[PET-OMat-S (machine-learned potential)] Cd2ZnS3 [Imm2], neutral Zn vacancy, 30-atom cell, from the pure elements: formation energy = 4.22 eV
[PET-OMAD-S (machine-learned potential)] Nb2W2S5Se3 [P3m1], Br substituting for Se (site 2 of 3), 1 in 9 (remark: doubtful: it includes the strain energy of another functional's geometry): substitution energy = -0.52 eV